Si dangling bond back-bonded to two Si and one O near the HfSiO4/Si(001) interface (0.6 Å into the Si from interface 2, the lower (001) face of Si against HfSiO4, total charge 0, reaction: Si• + H2O → Si-OH + H) was studied in r2SCAN (remark: one path at one site in one model; the bonds that change differ from those named; the released atom ends up bonded, not free; the products have a lower arrangement; not checked against measurements), where its reverse activation energy equals 0.72 eV. a regular Si-O bond near the interface of SiO2 on Si(001) (0.7 Å into the amorphous SiO2 from interface 1, total charge 0, reaction: among the atoms of Si-O + H2O, a step that breaks O-H and forms Si-O and O-H) was studied in r2SCAN+rVV10 (remark: one path at one site in one model; a more direct path may be much lower; not checked against measurements), where its reverse activation energy equals 0.36 eV. Within r2SCAN, near-interfacial V_O in an amorphous HfO2/InGa3Zn2O8 bilayer, both layers amorphous (0.1 Å into the amorphous HfO2 from interface 2, total charge +1, reaction: H in the O vacancy → the vacancy + H on a nearby anion) (remark: one path at one site in one model; the products have a lower arrangement; not checked against measurements) is found to have a reverse activation energy of 0.24 eV and a total-energy change from initial to final state of 1.19 eV. Within rev-vdW-DF2//r2SCAN+rVV10, the etch step (*O)3SiF + CF3(g) → (*O)2SiF• + *OCF3 (CF3• breaking the Si-O back bond, from the O side) on (101) surface of α-cristobalite SiO2 with 4.9 F/nm² (1.63 nm² surface cell) (remark: r2SCAN+rVV10 missed its lab check on barriers; other bonds change too; semilocal DFT tends to lower or remove radicals' barriers) is found to have a reverse activation energy of 2.12 eV. The reaction BH3(g) → BH2* + H* (dissociative adsorption; BH2 goes to the As atom and H to the Si atom) at the two atoms of one dimer (bare Si and bare As) on clean silicon (001) surface with a 2×1 reconstruction (2.36 nm² surface cell) was studied in HSE06-D3(BJ)//r2SCAN+rVV10 (remark: r2SCAN+rVV10 missed its lab check on barriers; a barrierless path may exist; a higher saddle may lie on the way; its electronic state is in doubt; other bonds change too; the saddle may be that of another motion), where its reverse activation energy equals 0.77 eV. near-interfacial V_O in an amorphous Al2O3/In3GaZn2O8 bilayer, both layers amorphous (6.6 Å into the amorphous In3GaZn2O8 from interface 2, total charge 0, reaction: the O vacancy + H2 → 2 H on its cations) was studied in RPBE (remark: one path at one site in one model; the H2 is bound to the site; an end point may not be fully relaxed; more than one step, with one saddle converged; not checked against measurements), where its reverse activation energy equals 0.79 eV. Within RPBE//r2SCAN+rVV10, the etch step (*Si)GeCl3 + Cl(g) → *Si• + GeCl4(g) (Cl• breaking the last Ge-Si back bond, from the Ge side; once the site has reacted with 2 Cl2; Ge in place of the reacting Si atom) on Si(100)-(2×1) slab fully Cl-capped at the dimers, one Cl per dimer atom (1.18 nm² surface cell) (remark: r2SCAN+rVV10 missed its lab check on barriers; a lower path may exist; includes the strain of a crowded layer; its electronic state is in doubt; semilocal DFT tends to lower or remove radicals' barriers) is found to have a reverse reaction barrier with the products still adsorbed of 5.43 eV. near-interfacial V_O in an amorphous Al2O3/InGaZnO4 bilayer, both layers amorphous (2.5 Å into the amorphous InGaZnO4 from interface 2, total charge +2, reaction: H in the O vacancy + H on a nearby anion → the vacancy + H2) was studied in HSE06 (remark: one path at one site in one model; an end point may not be fully relaxed; not checked against measurements), where its reverse activation energy equals 0.73 eV. Within HSE06-D3(BJ)//r2SCAN+rVV10, the reaction SiH2* → SiH* + H* (decomposition of an adsorbed fragment; the group's H moves to a surface Si atom that is bonded to its site) bridging neighbouring atoms of two dimers in one row (Si and Si) on otherwise clean Si(001)-2×1 with one P atom in the nearest top site of the same kind that isn't bonded to the site (2.36 nm² surface cell) (remark: r2SCAN+rVV10 missed its lab check on barriers; a structure isn't fully relaxed) is found to have a reverse activation energy of 1.01 eV. Within LC-ωPBE, an AsGaIn≡As• centre near the interface of Al2O3 on As-terminated In0.5Ga0.5As(001) (1.4 Å into the In0.5Ga0.5As from interface 2, the lower As-terminated (001) face of In0.5Ga0.5As against Al2O3, total charge 0, reaction: among the atoms of As• + HF, a step that breaks As-H and forms As-H) (remark: one path at one site in one model; a more direct path may be much lower; the dangling bond's spin starts on another atom; more than one step, with one saddle converged; the products have a lower arrangement; not checked against measurements) is found to have a reverse activation energy of 2.88 eV. Within HSE06-D3(BJ)//r2SCAN+rVV10, the reaction BH3(g) → BH2* + H* (dissociative adsorption; BH2 goes to the Ge atom and H to the Si atom) at the two atoms of one dimer (bare Ge and bare Si) on clean germanium (001) surface with a 2×1 reconstruction (2.56 nm² surface cell) (remark: r2SCAN+rVV10 missed its lab check on barriers; other bonds change too) is found to have a reverse activation energy of 0.28 eV. Within r2SCAN, vacant O site near the junction of GeO2 with the (001) surface of Ge (0.6 Å into the amorphous GeO2 from interface 1, total charge 0, reaction: Ge-Ge + HF → Ge-F + H-Ge) (remark: one path at one site in one model; the bonds that change differ from those named; may include a change elsewhere in the stack; the products have a lower arrangement; not checked against measurements) is found to have a reverse activation energy of 1.65 eV and a total-energy change from initial to final state of -0.70 eV. Within RPBE//r2SCAN+rVV10, the reaction O-H* + SiH2(NEt2)2 → O-SiH2(NEt2)* + HNEt2 (first ligand exchange) on monoclinic HfO2(-111) with hydroxyl coverages of 2.3 OH/nm² (terminal) and 2.3 OH/nm² (bridging) (1.31 nm² surface cell) (remark: r2SCAN+rVV10 missed its lab check on barriers; a barrierless path may exist; a higher saddle may lie on the way; a lower path may exist; the by-product is still bonded; the reference surface relaxed to a lower form) is found to have a reverse activation barrier measured from the adsorbed final state of 0.26 eV. oxygen vacancy (V_O) close to the interface between amorphous SiO2 and amorphous InGaZnO4 (model 2) (5.4 Å into the amorphous SiO2 from interface 1, total charge 0, reaction: Si-Si + a free H atom → Si• + H-Si, or a bridge of H) was studied in HISS (remark: one path at one site in one model; a doubtful saddle; no saddle lies above both ends; not checked against measurements), where its reverse activation energy equals 1.06 eV. Within RPBE, an N dangling bond (backed by three Ga) near the interface of Si3N4 on the polar faces of GaN (0.8 Å into the GaN from interface 2, the N face, (000-1), of GaN against Si3N4, total charge 0, reaction: N-H + H′2 → N-H′ + HH′) (remark: one path at one site in one model; an end point may not be fully relaxed; more than one step, with one saddle converged; not checked against measurements) is found to have a reverse activation energy of 0.60 eV. The etch step *Ti + *OH + HF(g) + HF(g) → *Ti-F + HF(g) + H2O(g) (HF turning OH into H2O, with a second HF as the proton's relay) on hydroxylated anatase TiO2(001), with 4.7 terminal OH per nm² (1.28 nm² cell) was studied in RPBE//r2SCAN+rVV10 (remark: not checked against measurements; other bonds change too), where its reverse reaction barrier with the products still adsorbed equals 0.19 eV and its max_(i<j) (E_j − E_i) along the reaction path, including desorption equals 0.80 eV.